First-principles data

PBEsol predicts that the (11-20) facet of rhombohedral Sn2Pd3Sc2 [R3m] (4.5 Å film) has a density of states within about 0.2 eV of the Fermi energy of 0.657 states/eV per atom. r2SCAN gives the (1 1 0) facet of orthorhombic Sn4Zn [Ccce] (11.3 Å film) a density of states within about 0.2 eV of the Fermi energy of 0.368 states/eV per atom. PBEsol gives a film, in (11-20) orientation, of Sn2CuAuPd (about 9 Å thick (on the ordered crystal's own axes)) a density of states within about 0.2 eV of the Fermi energy of 0.397 states/eV per atom. r2SCAN gives the (0 1 0) facet of orthorhombic copper germanium selenide (5.8 Å film) a density of states within about 0.2 eV of the Fermi energy of 0.160 states/eV per atom. GAM gives the (0 1 0) facet of orthorhombic In2IrCa [Cmcm] (10.4 Å film) (remark: doubtful) a density of states within about 0.2 eV of the Fermi energy of 0.527 states/eV per atom. HSE06 predicts that monoclinic Al4La3Ge2 [C2/m] has a density of states within about 0.2 eV of the Fermi energy of 0.286 states/eV per atom. vdW-DF-cx predicts that monoclinic yttrium monocarbide [C2/m] has a density of states within about 0.2 eV of the Fermi energy of 0.588 states/eV per atom. WC gives the (0 1 0) facet of orthorhombic MoTi [Pmmn] (11.0 Å film) a density of states within about 0.2 eV of the Fermi energy of 1.245 states/eV per atom. HSE06 gives the (0 1 0) facet of orthorhombic Al2ZnAu2 [Pmmn] (4.3 Å film) a density of states within about 0.2 eV of the Fermi energy of 0.305 states/eV per atom. r2SCAN gives the (001) surface of CaCo4In6 [I-42m] (4.8 Å film) a density of states within about 0.2 eV of the Fermi energy of 0.614 states/eV per atom, a DOS spin polarization near EF of -8.44 % and a largest atomic spin magnetic moment of 1.673 Bohr magnetons. HSEsol predicts that the (1 1 0) facet of orthorhombic InTi [Pmma] (10.2 Å film) has a density of states within about 0.2 eV of the Fermi energy of 0.588 states/eV per atom. PBEsol gives the (110) surface of Y2TeSe [P4mm] (11.6 Å film) a density of states within about 0.2 eV of the Fermi energy of 0.616 states/eV per atom.